First-principles data

CsHgF5 (space group Imma) | HSE | computed VBM–CBM gap: 0.8 eV
TlBaTaSe4 (space group P21/m) | r2SCAN+rVV10 | volume: 32 Å³ per atom